First-principles data

Q: What does HSE06-D3(BJ)//r2SCAN+rVV10 give for the reaction Al(OiPr)* + F* + iPrOH(g) → Al(OiPr)2* + HF(g) at a top Al atom (originally bonded to 6 F) on α-AlF$_{3}$(01$\bar{1}$2), six-coordinated site (1.92 nm² cell) (remark: not checked against measurements; a state may be metastable)?
A: The reaction energy of the ligand's uptake is 0.45 eV.

Q: What does rev-vdW-DF2//r2SCAN+rVV10 give for the reaction Sn(HCOO)* + F* + HCOOH(g) → Sn(HCOO)2* + HF(g) at a top Sn atom (originally bonded to 6 F) on (001) facet of SnF$_{4}$ (1.65 nm² cell) (remark: not checked against measurements)?
A: The reaction energy of the ligand's uptake is 0.04 eV.

Task: estimate the RPBE//r2SCAN+rVV10 result for the reaction Ga(NMe2)2* + F* + Ga(NMe2)3(g) → Ga(NMe2)3* + GaF(NMe2)2(g) at the added Ga atom (originally bonded to 6 F) on GaF$_{3}$(01$\bar{1}$2) carrying one additional GaF$_{3}$ formula unit (2.01 nm² cell) (remark: not checked against measurements; a state may be metastable).
Answer: reaction energy of the ligand's uptake 0.30 eV

Task: estimate the RPBE//r2SCAN+rVV10 result for the reaction Sn* + CO(g) → Sn(CO)* at a top Sn atom (originally bonded to 5 O and 1 F) on rutile-structured SnO$_{2}$(110) after surface fluorination to 9.3 F/nm² (1.29 nm² cell) (remark: not checked against measurements; a state may be metastable; sensitive to the slab's thickness).
Answer: reaction energy of the ligand's uptake 1.80 eV

Task: estimate the HSE06-D3(BJ)//r2SCAN+rVV10 result for the reaction ZrBr3* + F* + SiBr4(g) → ZrBr4* + SiFBr3(g) at a top Zr atom (originally bonded to 6 F) on ($\bar{1}$11) crystal plane of beta-phase ZrF$_{4}$, as a surface (1.80 nm² cell) (remark: not checked against measurements; a state may be metastable).
Answer: reaction energy of the ligand's uptake 0.34 eV

Q: What does HSE06-D3(BJ)//r2SCAN+rVV10 give for the reaction In(OH)2* + F* + H2O(g) → In(OH)3* + HF(g) at a top In atom (originally bonded to 6 F) on (01$\bar{1}$2) facet of InF$_{3}$ (1.17 nm² cell) (remark: not checked against measurements)?
A: The reaction energy of the ligand's uptake is 0.06 eV.

Task: estimate the ωB97M-V//r2SCAN+rVV10 result for the reaction Ga(OCH3)2* + F* + CH3OH(g) → Ga(OCH3)3* + HF(g) at a top Ga atom (originally bonded to 3 N and 3 F) on GaN(0001) with three F for every four top Ga atoms (1.40 nm² cell) (remark: not checked against measurements; a state may be metastable; the polar slab has an unscreened field).
Answer: reaction energy of the ligand's uptake -0.03 eV

Q: What does ωB97M-V//r2SCAN+rVV10 give for the reaction Hf(acac)2* + F* + Sn(acac)2(g) → Hf(acac)3* + SnF(acac)(g) at a top Hf atom (originally bonded to 6 F) on amorphous HfOF$_{2}$ (1.39 nm² cell) (remark: not checked against measurements; a state may be metastable; crowded by its periodic images; one site of one small amorphous model)?
A: The reaction energy of the ligand's uptake is -0.49 eV.